| crystal | space group | case | functional | remark | result |
|---|---|---|---|---|---|
| N2SI2 | P21/c | sheet, 1 layer | rev-vdW-DF2 | - | ionization energy 5.60 eV |
| Ba2CuWO6 | I4/mmm | neutral O interstitial, 30-atom cell, from the pure elements | r²SCAN+D3(BJ) | doubtful: it includes the strain energy of another functional's geometry | formation energy 2.06 eV |
| Y2Au2Sn | P42/mnm | - | PET-MAD-S 1.6 (machine-learned potential) | - | formation energy -0.93 eV per atom |
| Zr₃TiSe₂Te₆ | P2/m, monoclinic | - | rev-vdW-DF2 | - | density of states within about 0.4 eV of the Fermi level 0.379 states/eV per atom |
| Ta-Ir compound Ta₃Ir₅ | Cmmm, orthorhombic | neutral Ir vacancy (VIr) (site 1 of 3), 32-atom cell | HISS | - | density of states within about 0.4 eV of the Fermi level 0.357 states/eV per atom |
| BaLaNO | R3m, rhombohedral | - | r²SCAN+rVV10 | - | electron effective mass 0.64 electron masses |
| Li3NbO4 | I4/mmm | (100) surface, 4.1 Å film | DFT (PBEsol) | - | computed smallest direct gap 3.658 eV |
| Hf3Te | P1 | neutral Hf vacancy (next to 10 Hf and 3 Te), 32-atom cell | r2SCAN meta-GGA | - | mean outward shift of the defect site's first shell of neighbours -0.011 Å; largest shift of a host atom 0.792 Å |
| Pd₂Ni₃GeSi₃ | Amm2, orthorhombic | - | r2SCAN meta-GGA | - | lattice constant a 3.590 Å; lattice constant b 10.78 Å; lattice constant c 6.010 Å |
| WMoGeSi₃ | P4/mmm, tetragonal | neutral Ge antisite on the Mo site (GeMo), 48-atom cell | r2SCAN meta-GGA | - | density of states within about 0.4 eV of the Fermi level 0.188 states/eV per atom |
| hafnium tin platinum sulfide HfSnPt₂S₈ | P1, triclinic | neutral S self-interstitial (Sᵢ), 24-atom cell, from the pure elements | DFT-LDA | doubtful: it includes the strain energy of another functional's geometry | formation energy 0.50 eV |
| (110)-oriented VW₂GeSi₅ surface | I4mm, tetragonal | 4.5 Å film | DFT-LDA | - | density of states within about 0.2 eV of the Fermi level 0.634 states/eV per atom |
| V₂Sn₂SSe₇ | Cm, monoclinic | - | r²SCAN+D3(BJ) | - | density of states within about 0.4 eV of the Fermi level 0.465 states/eV per atom; spin polarisation near the Fermi level 56.65 %; largest spin moment on one atom 1.418 μB |
| Ba-Ca-Au compound BaCa₂Au₂ | Cmc2₁, orthorhombic | - | r²SCAN+SOC | - | computed band gap 0.00 eV |
| gold copper gallium telluride AuCu₂GaTe₄ | I4̄2m, tetragonal | neutral Au self-interstitial (Auᵢ), 32-atom cell | optPBE-vdW | - | density of states within about 0.4 eV of the Fermi level 0.475 states/eV per atom |
| TaNb2WS8 | Pmm2 | O substituting for S (next to 1 Nb and 2 Ta), 1 in 16 | PBEsol+DMFT | - | largest lasting moment of a d shell in the paramagnet 0.200 μB; largest instantaneous moment of a d shell 1.684 μB |